compound, system, functional, remark, Hf 4f7/2 XPS peak position on a binding-energy scale zeroed at the adsorbate-free surface's vacuum level and calibrated with one measured line [eV]
bare monoclinic HfO2(-111), "surface Hf atom (bonded to 6 O, and to Xe of the adsorbate; 1.2 Å below the adsorbate-free surface's top heavy atom) beside reacted XeF2 (split into Xe (on Hf) and 2 × F (on Hf)), coverage 0.76 per nm²", HSE06 ΔSCF on r2SCAN+rVV10 geometries, "its lab check passed, but had no case like this; its calibration, in a metal, may not carry over; other products may be lower; less sure for a transition metal in a compound", 21.76
α-cristobalite SiO2(101) surface with 4.9 single silanol groups per nm², "Hf atom (in C7H12HfNO; bonded to O, N and 5 C, and to O of the surface) of the adsorbed product of the step O-Hf(C5H5)(NMe2)2* + H2O → O-Hf(C5H5)(NMe2)(OH)* + HNMe2 (earlier: HfCp(NMe2)3 binds at O-H and loses NMe2 as HNMe2), θ = 0.61 nm⁻²", r2SCAN ΔSCF on r2SCAN+rVV10 geometries, "its lab check passed, but had no case like this; its calibration, in a metal, may not carry over; the product may have lower forms; less sure for a transition metal in a compound", 21.77